| Formula | System | Method | Remark | Shortest bond length Ga-Cl [Å] | Longest bond length Ga-Cl [Å] | Bond length Ga-O (to the surface) [Å] | Height above the adsorbate-free surface's top heavy atom [Å] |
|---|---|---|---|---|---|---|---|
| Si(100)-(2×1) with one OH and one H coadsorbed on each dimer in a non-alternating arrangement along the row | Ga atom (bonded to 3 Cl, and to O of the surface) of intact adsorbed GaCl3, coverage 0.85 per nm² | r2SCAN+rVV10 | the surface is metastable, as it has a lower form | 2.13 | 2.17 | 1.95 | 1.5 |